Computed values

Q: What does GGA-PBEsol give for polar o-HfO2 (Pca21) with 12.5% Y on the cation sublattice, 3.12% compensating vacancies on the O sublattice and sequential dopant filling of neighboring cation planes normal to the a axis (stress-free, Hf28Y4O62 cell, lowest unconstrained path found for polarization reversal in 32 formula units) (remark: not checked against measurements)?
A: The ferroelectric switching barrier is 44.2 meV per formula unit.

Q: What does r²SCAN give for polar Pca2₁ ZrO2 containing Gd on 6.25% of cation sites together with compensating O-site vacancies on 1.56% of O sites ((111) film at -1% biaxial strain, one quasi-random Zr30Gd2O63 cell, lowest unconstrained path found for polarization reversal in 32 formula units) (remark: not checked against measurements)?
A: The ferroelectric switching barrier is 17.2 meV per formula unit.

Q: What does r²SCAN give for La-doped wurtzite AlN with La on 16.7% of cation sites ((0001) film at -1% biaxial strain, one quasi-random Al40La8N48 cell, uniform polarization reversal through the layered hexagonal structure) (remark: not checked against measurements)?
A: The ferroelectric switching barrier is 458.9 meV per formula unit, the energy of the polarization-reversed state with respect to the starting state, for a fixed dopant arrangement is 11.3 meV per formula unit and the switched charge density along c divided by two (P_s) is 126.2 μC/cm2.

Task: estimate the r2SCAN+rVV10 result for Al,Y-codoped polar orthorhombic (Pca2_1) Hf0.5Zr0.5O2 with Al on 3.12% and Y on 3.12% of the cation sites and compensating vacancies on 1.56% of the O sites (stress-free, one quasi-random Hf15Zr15AlYO63 cell, uniform polarization reversal with the polar and spacer layers swapping roles) (remark: not checked against measurements; another path to the same state is lower).
Answer: ferroelectric switching barrier 89.8 meV per formula unit

Q: What does r²SCAN give for polar orthorhombic (Pca21) Hf0.5Zr0.5O2 with Al on 6.25% of the cation sites and compensating vacancies on 1.56% of the O sites ((001) film at -3% biaxial strain, one quasi-random Hf15Zr15Al2O63 cell, uniform polarization reversal with the polar and spacer layers swapping roles) (remark: not checked against measurements)?
A: The ferroelectric switching barrier is 52.6 meV per formula unit, the energy of the polarization-reversed state with respect to the starting state, for a fixed dopant arrangement is 34.8 meV per formula unit and the switched charge density along c divided by two (P_s) is 51.4 μC/cm2.

Task: estimate the GGA-PBEsol result for polar Pca2₁ HfO2 containing Co on 3.12% of cation sites together with compensating O-site vacancies on 1.56% of O sites (stress-free, one quasi-random Hf31CoO63 cell, uniform polarization reversal with oxygen crossing the cation planes, through Pbcm) (remark: not checked against measurements).
Answer: ferroelectric switching barrier 159.0 meV per formula unit, energy of the polarization-reversed state with respect to the starting state, for a fixed dopant arrangement 0.0 meV per formula unit and switched charge density along c divided by two (P_s) 66.8 μC/cm2

Task: estimate the HSE06 on r2SCAN+rVV10 geometries result for polar orthorhombic (Pca21) ZrO2 with Y on 6.25% of the cation sites and compensating vacancies on 1.56% of the O sites ((001) film at +3% biaxial strain, one quasi-random Zr30Y2O63 cell, uniform polarization reversal with oxygen crossing the cation planes, through Pbcm) (remark: not checked against measurements).
Answer: ferroelectric switching barrier 190.9 meV per formula unit

Q: What does r2SCAN+rVV10 give for Sc-doped wurtzite AlN with Sc on 25% of cation sites ((0001) film at 0% biaxial strain, one quasi-random Al36Sc12N48 cell, lowest unconstrained path found for polarization reversal in 48 formula units) (remark: not checked against measurements)?
A: The ferroelectric switching barrier is 76.8 meV per formula unit.

Task: estimate the GGA-PBEsol result for polar orthorhombic (Pca21) ZrO2 with Al on 6.25% of the cation sites and compensating vacancies on 1.56% of the O sites ((001) film at -1% biaxial strain, one quasi-random Zr30Al2O63 cell, lowest unconstrained path found for polarization reversal in 32 formula units) (remark: not checked against measurements).
Answer: ferroelectric switching barrier 36.3 meV per formula unit

Q: What does GGA-PBEsol give for the noncentrosymmetric orthorhombic Pca2₁ polymorph of HfO2 ((001) film at -3% biaxial strain, uniform polarization reversal through the tetragonal structure) (remark: not checked against measurements)?
A: The ferroelectric switching barrier is 84.5 meV per formula unit and the switched charge density along c divided by two (P_s) is 63.6 μC/cm2.

Task: estimate the DFT-LDA result for polar orthorhombic (Pca21) ZrO2 with Y on 6.25% of the cation sites and Nb on 6.25% of the cation sites ((001) film at -2% biaxial strain, one quasi-random Zr28Y2Nb2O64 cell, lowest unconstrained path found for polarization reversal in 32 formula units) (remark: not checked against measurements; the path passes a structure below both polar states).
Answer: ferroelectric switching barrier 29.7 meV per formula unit

Task: estimate the HSE06 on r2SCAN+rVV10 geometries result for polar Pca2₁ Hf0.5Zr0.5O2 containing Gd on 6.25% of cation sites together with compensating O-site vacancies on 1.56% of O sites ((001) film at +1% biaxial strain, one quasi-random Hf15Zr15Gd2O63 cell, lowest unconstrained path found for polarization reversal in 32 formula units) (remark: not checked against measurements; the saddle is unconfirmed).
Answer: ferroelectric switching barrier 22.0 meV per formula unit

Q: What does HSE06 on r2SCAN+rVV10 geometries give for the noncentrosymmetric orthorhombic Pca2₁ polymorph of Hf0.5Zr0.5O2 ((001) film at -1% biaxial strain, one quasi-random Hf16Zr16O64 cell, uniform polarization reversal with the polar and spacer layers swapping roles) (remark: not checked against measurements)?
A: The ferroelectric switching barrier is 61.1 meV per formula unit.

Task: estimate the GGA-PBEsol result for Hf0.5Zr0.5O2:Ge (Pca2₁, Ge on 6.25% of cation sites) ((111) film at 0% biaxial strain, one quasi-random Hf15Zr15Ge2O64 cell, lowest unconstrained path found for polarization reversal in 32 formula units) (remark: not checked against measurements; the saddle is unconfirmed).
Answer: ferroelectric switching barrier 18.5 meV per formula unit

Task: estimate the HSE06 on r2SCAN+rVV10 geometries result for polar Pca2₁ HfO2 containing Ca on 3.12% of cation sites together with compensating O-site vacancies on 1.56% of O sites ((001) film at -3% biaxial strain, one quasi-random Hf31CaO63 cell, uniform polarization reversal with oxygen crossing the cation planes, through Pbcm) (remark: not checked against measurements).
Answer: ferroelectric switching barrier 143.7 meV per formula unit

Task: estimate the DFT-LDA result for Hf0.5Zr0.5O2:Sn (Pca2₁, Sn on 6.25% of cation sites) (stress-free, one quasi-random Hf15Zr15Sn2O64 cell, uniform polarization reversal with oxygen crossing the cation planes, through Pbcm) (remark: not checked against measurements).
Answer: ferroelectric switching barrier 147.1 meV per formula unit, energy of the polarization-reversed state with respect to the starting state, for a fixed dopant arrangement 0.5 meV per formula unit and switched charge density along c divided by two (P_s) 68.0 μC/cm2